DFT results

B3LYP-D4/C-PCM gives the second transition state in the aqueous oxidation of the Si-Sn bond of SiH3-SnH3 (a cluster model of SiGeSn) by H2O2 (3 further explicit waters, etchant at 1 mol/L, multistep oxidation; at this point: Sn-O forms, O-O breaks and 2 H transfers) a Si-Sn bond distance (bond to the leaving group) of 3.969 angstrom and a magnitude of the imaginary wavenumber of 525 1/cm.

B3LYP-D4/C-PCM predicts that the third transition state in the aqueous oxidation of the Si-Sn bond of Si(OH)3-SnH3 (a cluster model of SiGeSn) by peracetic acid (3 further explicit waters, etchant at 1 mol/L, multistep oxidation; at this point: Sn-O forms and O-O breaks) has a Si-Sn bond distance (bond to the leaving group) of 4.211 angstrom and a magnitude of the imaginary wavenumber of 376 1/cm.

B3LYP-D4/C-PCM predicts that the second intermediate in the aqueous cleavage of the Si-Sn bond of SiF3-SnH3 (a cluster model of SiGeSn) by HF2⁻ (3 further explicit waters, etchant at 1 mol/L, associative path; at this point: adduct) has a Si-Sn bond distance (bond to the leaving group) of 2.677 angstrom.

B3LYP-D4/C-PCM gives the first intermediate in the aqueous cleavage of the Si-Sn bond of Si(OH)3-SnH3 (a cluster model of SiGeSn) by water (3 further explicit waters, in pure water, associative path; at this point: adduct) a Si-Sn bond distance (bond to the leaving group) of 2.764 angstrom.

B3LYP-D4/C-PCM gives the fourth transition state in the aqueous cleavage of the Si-Sn bond of SiF3-SnH3 (a cluster model of SiGeSn) by HF2⁻ (3 further explicit waters, etchant at 1 mol/L, associative path; at this point: H transfer) a Si-Sn bond distance (bond to the leaving group) of 4.433 angstrom and a magnitude of the imaginary wavenumber of 1313 1/cm.

B3LYP-D4/C-PCM predicts that the second reaction intermediate of Si-Sn bond breaking in the wet etching of SiGeSn by aqueous HF₂⁻ (cluster model Si(OH)₃-SnH₃) (3 further explicit waters, etchant at 1 mol/L, associative path; at this point: with the bond broken and a new group on the center) has a Si-Sn bond distance (bond to the leaving group) of 4.763 angstrom, an interatomic distance between Si and F in the new bond of 1.611 angstrom and a ∠(new ligand–central atom–leaving group) of 120 °.

B3LYP-D4/C-PCM gives the second transition state in the aqueous oxidation of the Si-Sn bond of SiF3-SnH3 (a cluster model of SiGeSn) by peracetic acid (3 further explicit waters, etchant at 1 mol/L, multistep oxidation; at this point: Sn-O forms, Si-Sn breaks, O-O breaks and 2 H transfers) a Si-Sn bond distance (bond to the leaving group) of 2.660 angstrom and a magnitude of the imaginary wavenumber of 387 1/cm.

B3LYP-D4/C-PCM gives TS3 for Si–Sn cleavage by HF in the SiGeSn cluster model SiH₃-SnH₃ in aqueous solution (3 further explicit waters, etchant at 1 mol/L, associative path; at this point: 2 H transfers) a Si-Sn bond distance (bond to the leaving group) of 4.461 angstrom and a magnitude of the imaginary wavenumber of 1298 1/cm.

B3LYP-D4/C-PCM gives the third intermediate in the aqueous cleavage of the Si-Sn bond of SiH2(OH)-SnH3 (a cluster model of SiGeSn) by HF (3 further explicit waters, etchant at 1 mol/L, associative path; at this point: with the bond broken and a new group on the center) a Si-Sn bond distance (bond to the leaving group) of 5.007 angstrom, an interatomic distance between Si and F in the new bond of 1.635 angstrom and a ∠(new ligand–central atom–leaving group) of 89 °.

B3LYP-D4/C-PCM gives the fourth transition state in the aqueous cleavage of the Si-Sn bond of SiH2(OH)-SnH3 (a cluster model of SiGeSn) by HF (3 further explicit waters, etchant at 1 mol/L, associative path; at this point: H transfer) a Si-Sn bond distance (bond to the leaving group) of 4.334 angstrom and a magnitude of the imaginary wavenumber of 1268 1/cm.

B3LYP-D4/C-PCM gives the second saddle point on the path by which water cleaves the Si–Sn bond of the SiGeSn model compound SiH₃-SnH₃ in aqueous solution (3 further explicit waters, in pure water, direct path with no adduct; at this point: 2 H transfers) a Si-Sn bond distance (bond to the leaving group) of 4.344 angstrom and a magnitude of the imaginary wavenumber of 1304 1/cm.

B3LYP-D4/C-PCM gives the second transition state in the aqueous cleavage of the Si-Sn bond of SiF3-SnH3 (a cluster model of SiGeSn) by water (3 further explicit waters, in pure water, associative path; at this point: H transfer) a Si-Sn bond distance (bond to the leaving group) of 2.582 angstrom and a magnitude of the imaginary wavenumber of 481 1/cm.